Calculated properties

1. AlIrTa (space group Cmcm): r2SCAN compression modulus 244 GPa
2. Lu3ZrN4 (space group P63/mmc): r2SCAN compression modulus 203 GPa